Relaxed structures from a DFT study of interstitial H near the interface of amorphous ZrO2 on amorphous Al2O3

They can include metastable forms and reference structures, such as a clean host or a free molecule. Learned potentials proposed many of the starting structures, and made any amorphous part.

A periodic cell (Al52HO158Zr40, net moment 1 μB), relaxed in r2SCAN:
251
Lattice="11 0 0 0 11 0 0 0 23.5601" pbc="T T T"
Al 3.314 7.2 0.047
Al 1.518 1.762 0.056
Zr 0.009 6.564 0.134
O 0.752 4.521 0.165
Zr 4.788 2.302 0.403
O 3.775 5.503 0.545
O 7.138 7.235 0.538
Zr 1.214 9.425 0.512
O 2.329 0.22 0.634
O 9.666 3.051 0.586
Zr 8.222 1.716 0.792
O 9.06 10.838 0.846
O 10.193 8.314 1.087
Zr 8.032 8.946 1.062
Zr 4.424 10.044 1.08
O 1.727 7.487 1.241
O 4.409 7.885 1.392
O 7.434 4.986 1.615
O 0.964 2.022 1.737
O 6.431 9.977 1.752
Zr 5.336 5.877 1.912
O 4.394 1.187 1.996
O 5.076 3.737 1.966
O 10.167 5.862 2.143
Zr 0.034 3.859 2.215
O 7.079 1.548 2.537
O 1 9.687 2.564
Zr 2.217 0.659 2.865
O 3.556 10.053 2.939
O 1.637 4.4 3.105
Zr 10.611 8.048 3.106
Zr 2.87 8.102 3.143
O 8.515 9.038 3.109
O 3.887 6.28 3.338
Zr 8.296 5.34 3.385
O 6.652 6.718 3.401
Zr 5.245 2.472 3.558
O 9.529 3.627 3.628
Zr 7.325 10.759 3.648
O 1.201 7.077 3.929
O 9.106 0.735 4.158
O 3.378 1.708 4.177
O 6.953 3.886 4.211
O 9.35 6.982 4.418
O 1.044 0.798 4.509
O 5.986 9.477 4.477
O 4.438 4.035 4.622
Zr 2.683 5.145 4.614
Zr 7.439 7.924 4.914
Zr 8.386 2.498 5.007
O 10.843 8.987 5.021
O 6.521 1.361 5.071
O 3.339 8.42 5.157
Zr 10.431 10.879 5.521
O 8.364 9.76 5.613
O 1.871 3.473 5.666
O 7.503 5.958 5.72
Zr 2.382 1.476 6.032
Zr 5.808 4.763 5.993
Zr 10.885 7.179 6.095
O 1.584 5.973 6.2
Zr 4.695 9.412 6.152
O 4.158 0.405 6.29
O 10.042 1.976 6.277
O 10.18 5.199 6.302
O 4.144 5.931 6.473
O 7.707 3.442 6.706
O 6.487 8.292 6.69
O 1.316 10.909 6.809
O 4.838 3.238 7.156
Zr 0.738 4.154 7.201
Zr 5.74 1.402 7.454
Zr 8.478 5.236 7.543
O 1.071 8.112 7.491
O 7.767 0.819 7.647
O 9.331 7.362 7.639
Zr 7.787 9.7 7.583
O 9.914 10.473 7.559
Zr 2.845 6.92 7.724
O 1.57 2.359 7.921
O 6.41 5.279 7.991
O 3.735 8.755 7.996
O 5.812 10.356 7.952
Zr 9.531 1.634 8.257
O 9.992 3.744 8.426
Zr 0.735 9.907 8.46
O 1.517 5.458 8.567
O 3.964 1.022 8.871
Zr 5.063 4.213 9.023
O 6.15 2.422 9.223
O 4.085 6.063 9.43
O 10.993 0.768 9.522
O 8.399 9.321 9.502
O 8.597 5.605 9.568
Zr 4.301 10.071 9.556
Zr 2.226 1.792 9.797
O 3.195 3.655 9.799
O 2.181 10.451 9.844
Zr 9.467 7.472 9.905
O 8.913 2.186 10.129
O 0.054 8.735 10.056
O 5.789 8.517 10.16
O 2.285 7.423 10.276
Zr 2.094 5.35 10.517
O 0.806 3.705 10.638
Zr 9.6 4.068 10.615
O 5.826 10.978 10.691
Zr 5.615 1.912 11.131
O 5.59 4.065 11.064
O 10.664 6.078 11.082
Zr 4.485 7.282 11.074
Zr 7.279 9.632 11.191
Zr 10.169 0.86 11.473
O 3.697 1.597 11.459
O 3.679 9.13 11.457
O 8.46 7.862 11.596
Zr 1.559 8.967 11.573
O 1.276 1.44 11.771
O 8.2 0.361 11.94
O 8.244 4.475 12.137
O 3.256 5.926 12.195
O 6.178 6.581 12.198
O 10.166 2.742 12.277
Al 6.523 4.85 12.273
O 10.932 10.109 12.298
Al 0.877 3.178 12.371
Al 2.728 1.22 12.924
Al 10.78 6.293 12.861
O 6.453 2.118 12.958
O 1.138 7.467 13.017
Al 7.559 7.361 13.117
O 0.704 4.801 13.188
O 6.967 9.111 13.165
O 2.102 10.462 13.394
Al 8.096 1.346 13.526
O 2.223 2.905 13.54
O 9.117 6.325 13.682
O 4.227 0.639 13.843
O 9.809 0.747 13.845
Al 2.751 6.59 13.796
O 6.626 4.641 14.034
Al 8.41 4.56 14.124
O 3.547 8.187 14.127
Al 0.309 10.671 14.056
Al 5.605 1.524 14.426
Al 3.566 10.004 14.431
O 8.637 2.829 14.456
O 4.388 5.873 14.642
O 7.02 0.465 14.724
Al 1.543 4.072 14.843
Al 6.846 9.695 14.84
O 6.774 7.316 14.891
O 0.85 1.19 15.062
Al 10.218 2.121 15.073
O 1.965 5.817 15.238
Al 4.907 7.54 15.168
Al 5.401 4.624 15.286
O 5.174 9.481 15.428
O 10.803 9.636 15.396
O 5.209 2.839 15.542
O 10.836 3.827 15.459
O 8.224 9.167 15.814
O 8.434 5.196 15.956
O 3.009 10.745 15.958
Al 8.194 7.303 16.07
Al 2.157 1.301 16.24
O 2.39 3.154 16.169
O 9.968 7.078 16.385
O 9.625 1.204 16.47
Al 9.318 10.407 16.527
Al 10.245 5.178 16.587
Al 0.044 8.454 16.689
O 4.286 7.352 16.832
O 5.839 4.872 17.044
Al 2.284 6.257 16.976
Al 4.299 10.299 17.183
O 5.231 0.749 17.349
Al 5.48 2.416 17.307
O 1.613 7.918 17.334
O 7.234 2.825 17.506
Al 7.623 4.625 17.468
O 0.727 5.494 17.496
O 7.322 7.145 17.637
Al 8.492 1.629 17.712
O 10.344 9.713 17.823
O 7.989 10.956 17.769
O 2.387 1.516 17.959
Al 2.518 3.364 17.96
Al 5.585 7.622 17.98
O 9.612 4.321 18.086
O 3.185 5.159 18.056
O 5.511 9.349 18.187
O 2.934 10.083 18.417
O 4.379 3.137 18.576
Al 4.888 4.964 18.621
Al 2.087 8.663 18.875
Al 6.894 10.195 18.878
O 1.156 3.54 19.123
Al 0.144 5.037 19.161
O 7.619 5.078 19.195
O 9.161 1.991 19.269
O 5.291 6.575 19.335
Al 7.994 6.901 19.4
Al 2.628 0.518 19.486
Al 10.619 10.363 19.468
O 9.736 6.718 19.566
O 7.679 8.794 19.636
Al 8.835 3.785 19.723
O 0.623 8.953 19.848
O 0.806 0.608 19.907
O 1.123 6.207 20.126
O 3.028 7.923 20.133
O 6.661 0.41 20.217
Al 0.937 2.373 20.445
O 5.324 4.431 20.421
O 2.704 2.029 20.492
Al 10.952 7.475 20.539
Al 8.245 1.237 20.646
Al 3.954 3.22 20.593
O 9.373 10.729 20.629
O 10.298 4.061 20.754
O 3.709 10.665 20.764
O 7.768 3.009 20.902
Al 2.68 6.323 20.976
O 7.258 6.916 21.12
Al 5.694 6.075 21.156
O 2.978 4.549 21.348
Al 7.219 8.654 21.338
Al 3.94 8.893 21.342
Al 5.265 0.274 21.428
O 5.062 2.24 21.608
O 5.644 9.364 21.592
Al 6.399 3.466 21.791
H 0.571 10.925 21.793
O 4.322 6.973 21.908
O 0.53 2.379 22.223
O 10.859 7.873 22.23
O 8.444 1.112 22.398
Al 9.375 10.62 22.494
Al 10.361 3.808 22.61
O 6.363 5.062 22.572
O 1.953 6.391 22.631
O 8.293 9.227 22.566
O 0.183 10.729 22.668
O 9.388 5.401 22.96
O 3.089 8.957 22.97
Al 2.523 4.641 23.125
O 5.117 0.358 23.218
O 6.706 2.727 23.465
O 2.901 2.901 23.479
Al 7.726 5.668 23.532

A periodic cell (Al52HO158Zr40, net moment 1 μB), relaxed in r2SCAN:
251
Lattice="11 0 0 0 11 0 0 0 23.5601" pbc="T T T"
Al 1.509 1.901 0.082
Zr 10.967 6.59 0.102
Al 3.312 7.254 0.116
O 0.751 4.545 0.152
Zr 4.787 2.28 0.413
O 2.161 0.311 0.548
O 7.222 7.254 0.509
O 9.694 3.064 0.642
O 3.732 5.541 0.596
Zr 1.154 9.545 0.581
Zr 8.248 1.733 0.778
O 9.064 10.856 0.781
O 10.203 8.364 1.018
Zr 8.084 8.965 1.044
Zr 4.596 10.023 1.097
O 1.721 7.655 1.297
O 4.467 7.844 1.448
O 7.417 4.975 1.603
O 1.011 2.145 1.785
O 6.472 9.986 1.751
O 4.348 1.058 1.935
Zr 5.356 5.792 1.91
O 5.046 3.676 1.975
O 10.16 5.926 2.111
Zr 0.055 3.955 2.246
O 7.141 1.579 2.517
O 0.667 9.964 2.47
O 3.223 9.868 2.606
Zr 2.132 0.684 2.82
O 1.652 4.498 3.147
Zr 10.566 8.142 3.079
O 8.536 9.019 3.095
Zr 2.966 7.938 3.297
Zr 8.294 5.359 3.381
O 3.956 6.172 3.405
O 6.664 6.71 3.382
Zr 5.32 2.293 3.549
O 9.585 3.695 3.659
Zr 7.29 10.819 3.731
O 1.184 7.208 3.954
O 3.396 1.561 4.147
O 9.135 0.785 4.178
O 7.002 3.885 4.201
O 9.378 6.987 4.407
O 1.046 0.804 4.524
O 5.96 9.405 4.471
O 4.497 3.851 4.701
Zr 2.81 4.952 4.7
Zr 7.454 7.925 4.899
Zr 8.458 2.538 5.026
O 10.824 9.012 5.025
O 6.615 1.397 5.174
O 3.386 8.4 5.204
Zr 10.437 10.896 5.509
O 8.342 9.795 5.599
O 1.869 3.375 5.67
O 7.523 5.964 5.704
Zr 2.431 1.404 6.033
Zr 5.884 4.68 5.99
Zr 10.95 7.153 6.024
O 1.625 5.91 6.15
Zr 4.779 9.4 6.215
O 4.235 0.382 6.305
O 10.091 2.01 6.311
O 10.201 5.204 6.312
O 4.171 5.859 6.436
O 7.722 3.467 6.72
O 6.538 8.282 6.708
O 1.375 10.861 6.804
O 4.869 3.212 7.204
Zr 0.734 4.112 7.2
Zr 5.804 1.397 7.475
O 1.111 8.071 7.452
O 9.955 10.461 7.546
Zr 8.5 5.277 7.554
O 9.337 7.379 7.643
Zr 7.85 9.682 7.593
O 7.822 0.805 7.703
Zr 2.881 6.878 7.686
O 1.576 2.325 7.937
O 6.432 5.281 7.987
O 3.773 8.715 8.004
O 5.862 10.337 7.968
Zr 9.584 1.623 8.283
O 10.008 3.755 8.443
Zr 0.762 9.867 8.448
O 1.549 5.43 8.537
O 3.999 1.005 8.889
Zr 5.096 4.205 9.032
O 6.196 2.414 9.249
O 4.099 6.051 9.413
O 0.014 0.725 9.536
O 8.438 9.331 9.524
O 8.603 5.61 9.579
Zr 4.323 10.054 9.568
Zr 2.249 1.772 9.802
O 3.22 3.637 9.796
O 2.203 10.428 9.832
Zr 9.479 7.47 9.91
O 0.084 8.708 10.045
O 8.958 2.179 10.143
O 5.809 8.504 10.166
O 2.3 7.405 10.284
Zr 2.119 5.333 10.499
O 0.826 3.7 10.642
Zr 9.615 4.072 10.627
O 5.828 10.961 10.713
Zr 5.619 1.901 11.14
O 5.588 4.055 11.078
O 10.668 6.067 11.085
Zr 4.494 7.27 11.068
Zr 7.296 9.629 11.199
Zr 10.18 0.86 11.484
O 3.702 1.584 11.474
O 3.692 9.117 11.459
O 8.47 7.856 11.603
Zr 1.571 8.954 11.574
O 1.285 1.434 11.777
O 8.201 0.366 11.941
O 8.242 4.461 12.139
O 3.266 5.91 12.188
O 6.184 6.572 12.197
O 10.184 2.749 12.292
Al 6.522 4.842 12.28
O 10.938 10.097 12.292
Al 0.894 3.178 12.375
Al 2.73 1.212 12.937
Al 10.786 6.284 12.863
O 6.448 2.106 12.968
O 1.142 7.46 13.015
Al 7.562 7.353 13.117
O 0.719 4.8 13.194
O 6.975 9.105 13.167
O 2.103 10.452 13.401
Al 8.091 1.335 13.53
O 2.231 2.899 13.551
O 9.12 6.311 13.681
O 9.81 0.738 13.839
Al 2.75 6.578 13.788
O 4.222 0.628 13.862
O 6.623 4.629 14.038
Al 8.408 4.549 14.121
O 3.539 8.178 14.125
Al 0.31 10.659 14.053
Al 5.601 1.514 14.435
Al 3.562 9.993 14.444
O 8.633 2.818 14.456
O 4.386 5.866 14.634
O 7.018 0.455 14.732
Al 1.541 4.073 14.848
Al 6.836 9.685 14.839
O 6.766 7.307 14.884
O 0.846 1.182 15.064
Al 10.217 2.115 15.066
O 1.967 5.818 15.24
Al 4.897 7.533 15.164
Al 5.388 4.614 15.282
O 5.166 9.466 15.425
O 10.795 9.625 15.389
O 5.192 2.831 15.542
O 10.828 3.824 15.453
O 8.213 9.157 15.812
O 8.42 5.192 15.951
O 2.993 10.734 15.973
Al 8.177 7.297 16.069
Al 2.146 1.299 16.248
O 2.38 3.15 16.176
O 9.952 7.075 16.379
O 9.615 1.195 16.46
Al 9.305 10.4 16.516
Al 10.23 5.178 16.576
Al 0.033 8.447 16.686
O 4.255 7.341 16.827
O 5.813 4.864 17.043
Al 2.289 6.267 16.976
Al 4.265 10.312 17.214
Al 5.457 2.42 17.311
O 5.212 0.751 17.357
O 1.598 7.923 17.355
O 7.216 2.818 17.484
Al 7.598 4.614 17.45
O 0.718 5.5 17.476
O 7.281 7.142 17.623
Al 8.472 1.624 17.692
O 10.328 9.709 17.813
O 7.969 10.95 17.758
O 2.372 1.517 17.969
Al 2.506 3.365 17.966
Al 5.55 7.623 17.979
O 9.598 4.315 18.075
O 3.167 5.159 18.064
O 5.479 9.35 18.192
O 2.903 10.096 18.451
O 4.364 3.139 18.588
Al 4.869 4.962 18.631
Al 2.05 8.677 18.899
Al 6.875 10.192 18.872
O 1.13 3.542 19.107
Al 0.128 5.037 19.126
O 9.136 1.998 19.247
O 7.581 5.066 19.173
O 5.252 6.585 19.342
Al 7.952 6.883 19.377
Al 2.582 0.542 19.511
O 9.701 6.668 19.484
Al 10.579 10.369 19.455
O 7.649 8.775 19.619
Al 8.811 3.784 19.706
O 0.759 0.618 19.913
O 0.567 8.948 19.852
O 1.095 6.204 20.121
O 6.63 0.418 20.209
O 2.971 7.966 20.195
O 5.272 4.45 20.447
O 2.641 2.064 20.509
Al 0.859 2.4 20.451
Al 10.881 7.446 20.472
Al 8.213 1.26 20.618
Al 3.897 3.246 20.632
O 9.299 10.728 20.573
O 7.696 3.021 20.85
O 10.289 3.994 20.756
O 3.657 10.692 20.803
Al 2.63 6.365 21.012
O 7.231 6.901 21.111
Al 5.648 6.093 21.175
Al 7.184 8.643 21.32
Al 5.239 0.282 21.41
O 2.933 4.598 21.381
Al 3.9 8.926 21.397
O 5.015 2.25 21.625
O 5.612 9.364 21.561
Al 6.361 3.475 21.792
H 0.576 10.792 21.76
O 4.291 7.006 21.946
O 10.646 7.732 22.145
O 0.49 2.356 22.253
O 8.541 1.204 22.352
Al 9.331 10.635 22.43
O 8.214 9.284 22.541
Al 10.339 3.793 22.629
O 6.319 5.071 22.598
O 0.115 10.486 22.564
O 1.929 6.484 22.68
O 9.368 5.352 22.956
O 3.142 9.029 23.098
O 5.153 0.332 23.2
Al 2.516 4.694 23.153
O 6.705 2.709 23.446
O 2.924 2.962 23.487
Al 7.721 5.663 23.521

A periodic cell (Al52HO158Zr40, charge -1), relaxed in r2SCAN:
251
Lattice="11 0 0 0 11 0 0 0 23.5601" pbc="T T T"
O 0.688 4.512 0.127
Al 3.256 7.148 0.073
Zr 0.004 6.549 0.162
Zr 4.621 2.27 0.426
Zr 1.086 9.457 0.383
O 9.577 3.099 0.506
O 3.716 5.435 0.549
O 7.017 7.228 0.549
O 2.352 0.015 0.768
Zr 8.119 1.781 0.83
O 10.06 8.262 1.071
Zr 7.994 8.893 1.089
Zr 4.41 9.994 1.063
O 1.643 7.526 1.254
O 4.321 7.812 1.425
O 8.538 10.921 1.467
O 0.899 1.907 1.578
O 7.427 4.971 1.599
O 6.271 9.813 1.77
Zr 5.331 5.815 1.887
O 4.348 1.111 2.013
O 4.999 3.703 2.005
Zr 0.018 3.719 2.101
O 10.2 5.835 2.123
O 0.828 9.694 2.471
O 6.964 1.642 2.615
Zr 2.089 0.59 2.788
O 3.422 9.902 2.862
O 1.613 4.285 3.046
Zr 10.635 8.007 3.062
O 8.467 8.919 3.135
Zr 2.927 7.973 3.265
Zr 8.313 5.315 3.375
O 3.906 6.182 3.37
O 6.642 6.673 3.399
Zr 7.378 10.777 3.428
O 9.488 3.546 3.538
Zr 5.171 2.418 3.592
O 1.239 7 3.918
O 3.287 1.631 4.136
O 9.034 0.683 4.241
O 6.952 3.922 4.232
O 9.38 6.937 4.411
O 0.954 0.753 4.482
O 6.052 9.561 4.487
Zr 2.616 5.021 4.567
O 4.394 3.964 4.68
Zr 7.451 7.927 4.893
Zr 8.348 2.485 5.018
O 10.919 8.94 4.979
O 6.452 1.453 5.165
O 3.396 8.348 5.213
Zr 10.406 10.805 5.54
O 1.8 3.418 5.644
O 7.515 5.98 5.749
O 8.501 9.593 5.697
Zr 2.325 1.426 5.977
Zr 5.817 4.766 5.985
Zr 10.887 7.145 6.083
Zr 4.753 9.447 6.149
O 1.593 5.929 6.178
O 4.135 0.417 6.292
O 10.037 1.96 6.282
O 10.185 5.161 6.293
O 4.174 5.923 6.49
O 7.715 3.444 6.722
O 6.478 8.309 6.682
O 1.305 10.86 6.787
O 4.848 3.264 7.179
Zr 0.74 4.139 7.218
Zr 5.756 1.428 7.405
O 1.086 8.097 7.47
O 7.786 0.804 7.63
Zr 8.487 5.234 7.553
Zr 7.8 9.691 7.592
O 9.933 10.466 7.604
Zr 2.878 6.921 7.675
O 9.385 7.304 7.678
O 1.578 2.337 7.915
O 5.813 10.375 7.928
O 6.429 5.292 7.995
O 3.746 8.766 7.992
Zr 9.551 1.62 8.25
O 10.012 3.74 8.44
Zr 0.76 9.88 8.466
O 1.535 5.474 8.558
O 3.983 1.026 8.887
Zr 5.082 4.229 9.022
O 6.175 2.433 9.208
O 4.09 6.08 9.437
O 0.02 0.766 9.53
O 8.405 9.289 9.502
Zr 4.318 10.074 9.545
O 8.598 5.588 9.591
Zr 2.249 1.792 9.785
O 3.205 3.663 9.787
O 2.2 10.444 9.846
Zr 9.487 7.452 9.914
O 8.928 2.177 10.132
O 0.067 8.732 10.067
O 5.798 8.515 10.162
O 2.296 7.434 10.319
Zr 2.115 5.357 10.505
O 0.821 3.718 10.649
Zr 9.611 4.057 10.623
O 5.853 10.976 10.684
Zr 5.638 1.914 11.104
O 5.606 4.071 11.064
O 10.68 6.078 11.094
Zr 4.489 7.291 11.087
Zr 7.296 9.625 11.194
Zr 10.196 0.855 11.468
O 3.719 1.619 11.454
O 3.7 9.146 11.471
O 8.474 7.859 11.606
Zr 1.579 8.973 11.588
O 1.299 1.446 11.769
O 8.23 0.348 11.943
O 8.259 4.473 12.15
O 3.265 5.922 12.209
O 6.189 6.584 12.209
O 10.183 2.732 12.281
Al 6.537 4.851 12.276
O 10.948 10.114 12.313
Al 0.893 3.18 12.375
Al 2.753 1.231 12.912
O 6.484 2.125 12.937
Al 10.795 6.294 12.873
O 1.152 7.47 13.037
Al 7.574 7.362 13.126
O 0.704 4.795 13.208
O 6.982 9.114 13.172
O 2.122 10.476 13.394
Al 8.121 1.353 13.521
O 2.236 2.907 13.55
O 9.13 6.329 13.685
O 4.262 0.648 13.815
Al 2.767 6.595 13.813
O 9.818 0.748 13.873
O 6.633 4.645 14.038
Al 8.42 4.568 14.136
O 3.572 8.194 14.131
Al 0.325 10.682 14.07
Al 5.63 1.543 14.404
Al 3.595 10.017 14.412
O 8.649 2.835 14.464
O 7.036 0.478 14.719
O 4.395 5.882 14.661
Al 1.536 4.083 14.848
Al 6.87 9.709 14.842
O 6.794 7.328 14.905
O 0.861 1.204 15.072
Al 10.224 2.127 15.096
Al 4.927 7.548 15.184
Al 5.419 4.638 15.3
O 1.961 5.826 15.255
O 5.197 9.499 15.428
O 10.829 9.644 15.41
O 5.221 2.844 15.54
O 10.832 3.837 15.476
O 8.24 9.188 15.829
O 3.057 10.779 15.927
O 8.431 5.221 15.956
Al 8.209 7.315 16.091
Al 2.201 1.331 16.208
O 2.383 3.193 16.181
O 9.986 7.079 16.384
O 9.643 1.225 16.511
Al 10.236 5.181 16.608
Al 9.329 10.424 16.558
Al 0.057 8.453 16.696
O 4.335 7.38 16.848
O 5.868 4.916 17.043
Al 2.243 6.224 17.004
Al 4.349 10.295 17.149
Al 5.499 2.412 17.304
O 1.621 7.896 17.34
O 5.288 0.741 17.368
O 7.241 2.845 17.506
Al 7.651 4.645 17.491
O 0.705 5.471 17.545
O 7.359 7.185 17.673
Al 8.508 1.663 17.756
O 10.343 9.686 17.83
O 8.026 10.979 17.819
O 2.512 1.521 17.903
Al 2.527 3.353 17.992
Al 5.618 7.643 18.001
O 9.55 4.346 18.08
O 3.184 5.169 18.087
O 5.554 9.368 18.189
O 2.975 10.047 18.352
O 4.434 3.175 18.554
Al 4.911 4.986 18.616
Al 2.136 8.644 18.869
Al 6.901 10.235 18.913
O 1.127 3.503 19.157
Al 0.147 5.018 19.231
O 7.596 5.116 19.23
O 9.095 2.066 19.335
Al 2.704 0.485 19.416
O 5.311 6.591 19.353
Al 10.7 10.37 19.437
Al 7.997 6.956 19.45
O 9.725 6.885 19.624
O 0.868 0.626 19.668
O 7.652 8.843 19.719
Al 8.791 3.85 19.776
O 0.691 8.977 19.846
O 1.127 6.239 20.14
O 3.058 7.914 20.149
O 6.697 0.432 20.275
O 2.798 2.029 20.351
Al 1.035 2.238 20.428
O 5.355 4.435 20.439
Al 3.996 3.227 20.574
Al 10.998 7.539 20.588
O 9.469 10.795 20.609
Al 8.257 1.281 20.738
O 10.194 4.345 20.724
O 3.807 10.62 20.671
Al 2.689 6.311 20.993
O 7.855 3.056 21.099
Al 5.693 6.078 21.179
O 7.252 6.937 21.179
O 2.985 4.53 21.333
Al 7.216 8.673 21.42
Al 3.951 8.889 21.372
Al 5.264 0.291 21.451
O 5.071 2.229 21.597
O 5.649 9.363 21.726
Al 6.377 3.462 21.863
O 4.308 6.953 21.934
H 1.933 0.594 22.061
O 0.33 2.455 22.057
O 0.013 8.041 22.294
Al 9.463 10.595 22.36
O 8.374 0.967 22.509
Al 10.283 3.869 22.523
O 6.334 5.068 22.608
O 1.926 6.348 22.637
O 8.355 9.252 22.623
O 9.358 5.508 22.958
O 3.073 8.922 23.01
Al 2.466 4.557 23.106
O 5.035 0.356 23.23
Al 1.345 1.42 23.301
O 10.887 10.895 23.28
O 2.771 2.805 23.426
O 6.573 2.708 23.524
Al 7.697 5.702 23.534
